Computed values

When Bi3Mn on amorphous ZrO2 is calculated with r2SCAN (remark: a learned potential made the glass), the work function of the parted electrode is 4.055 eV and the unrelaxed work of separation is 0.245 J/m².